Calculated properties

[HSE06+D3] Sn4Cu3Te2I7 in P3m1: theoretical least direct gap = 0.79 eV, density = 5.86 g/cm³, energy above competing phases = 64 meV/atom